compound & symmetry & method & arithmetic mean of the Voigt and Reuss shear moduli [GPa] & E_VRH [GPa] \\
\hline
TiNbSi4 & Amm2 & MACE-MPA-0 (machine-learned potential) & 91.88 & 231.1 \\